Calculated properties

initially clean buckled-dimer Si(100)-p(2×2) with 10.2 Cl atoms added per nm², one impact of a neutral 50 eV Ar atom, at normal incidence, aiming point 0.1 Å from the highest-lying atom (Cl), impact line 0.10 Å from Cl 1.0 Å higher than the top and 1.68 Å from Si at the top, slab temperature 0 K
functional: r2SCAN+rVV10 on r2SCAN geometries
remark: not checked against measurements; not converged with the k-mesh; a longer run might end differently; one trajectory, not a mean
residual energy change ΔE (relaxed slab and departed species at rest minus unperturbed slab and free projectile): 7.52 eV